A (11-20)-oriented surface of HfScN2 (R-3m) (9.5 Å film) was studied in HSE12s, where its DOS near E_F (about ±0.2 eV) equals 0.384 states/eV per atom.
Sn2Pd3Au2 (C2/m) was studied in r²SCAN, where its DOS near E_F (about ±0.4 eV) equals 0.339 states/eV per atom.
Within r2SCAN-L, a tin dopant on an antimony site (Sn_Sb) in Sc4C2SbP (P-6m2) (1 in 4) (remark: doubtful: it includes the strain energy of another functional's geometry) is found to have a substitutional energy of 0.27 eV.
A (100)-oriented surface of ZnHgTe2 (Pna2_1) (3.8 Å film) was studied in HSE, where its calculated band gap E_g equals 2.19 eV.
Within r²SCAN, a (110)-oriented surface of FeCrSi (F-43m) (13.1 Å film) is found to have a calculated band gap E_g of 0.00 eV.
CaRh2GaGe (P4/nmm) was studied in r²SCAN, where its DOS near E_F (about ±0.2 eV) equals 0.376 states/eV per atom.
Cd2ZnS2Te (P3m1) was studied in GGA-PBEsol, where its calculated largest eigenvalue gap in the neighborhood of the Fermi level equals 0.320 eV and its calculated E_gap (HOMO-LUMO) equals 0.320 eV.
Within EAM (force field), Cu4Al (C2/m) is found to have a volume per atom of 12.8 A^3/atom.
Within HSE, a (100)-oriented surface of SnMg2SiP4 (I-4) (5.8 Å film) is found to have an electron affinity χ of 3.73 eV.
CuAuYSi2 (I-4m2) was studied in HSEsol, where its calculated band gap E_g equals 0.00 eV.
A boron dopant on a carbon site (B_C) in CuCo3LaC (P6/mmm) (1 in 6) was studied in r²SCAN, where its substitutional energy equals -0.34 eV.
Within r²SCAN, an oxygen dopant on a nitrogen site (O_N) (next to 3 Hf, 2 N and 3 Ti) in TiZrHfN3 (P-6m2) (1 in 24) is found to have a unit cell dimension a of 3.094 angstrom, a unit cell dimension c of 16.06 angstrom, an average distance from the impurity site to the 8 nearest atoms of 2.348 angstrom and a relative change in volume per atom of 0.112 %.
Within PET-OMat-S+D3(BJ) (machine-learned potential), In2GeTe (I-42d) (remark: without LO-TO splitting) is found to have a top zone-centre optical mode of 236 1/cm.
Within MS-PBEl, LaNi2BiSb (P4/nmm) is found to have a DOS near E_F (about ±0.2 eV) of 0.479 states/eV per atom.
Within r²SCAN, Au4GaSnSb2 (I4/mmm) (remark: doubtful) is found to have a DOS near E_F (about ±0.2 eV) of 0.467 states/eV per atom.
A (100)-oriented surface of BaAsF (Cmcm) (8.9 Å film) was studied in PET-MAD-S 1.6 (machine-learned potential), where its specific surface energy equals 0.71 J m⁻².
Within HSE, V2MoAu (P4/nmm) is found to have a calculated band gap E_g of 0.00 eV.
A (100)-oriented surface of TaNa2CsS4 (I-42m) (3.6 Å film) was studied in GGA-PBEsol, where its calculated smallest valence-to-conduction band gap at the same k-point equals 2.440 eV.
Within HISS, a slab model of the (100) surface of SnPtSe (about 9 Å thick, with Ge for the outermost Sn) is found to have an electron affinity χ of 4.64 eV.
Mn substituting for Cu in Cu2CdSnTe4 (I-42m) (25% Mn) was studied in HLE17 (remark: doubtful: the moment doesn't fit the electron count, so bands are partly filled on this k-mesh), where its total spin moment m_s of the cell equals 4.27 μ_B and its max. atomic spin moment m_s equals 4.399 μ_B.
ZnRbP (P6_3/mmc) was studied in PET-OMat-S (machine-learned potential), where its elastic stiffness c44 equals 12.57 GPa, its Hill-averaged Poisson ratio equals 0.232, its longitudinal wave velocity of the polycrystalline aggregate equals 4.165 km/s, its S-wave velocity of the polycrystalline material equals 2.459 km/s and its Debye temperature (elastic) equals 270.4 K.
Within GGA-PBEsol, a (11-20)-oriented surface of Al2C (P6_3/mmc) (9.3 Å film) is found to have a work function φ of 4.20 eV.
A (010)-oriented surface of Ga2In3AsSb4 (Cm) (8.9 Å film) was studied in HISS, where its calculated band gap E_g equals 1.44 eV.
Within MS-B86bl, a slab model of the (101) surface of Sc2O (about 12 Å thick, with Lu for the outermost Sc) is found to have a DOS near E_F (about ±0.2 eV) of 0.844 states/eV per atom.